Simulation summary

Formula  Symmetry  Functional  Net magnetic moment [μB/atom]
CsH (cesium hydride)  Cmme  r2SCAN  0.00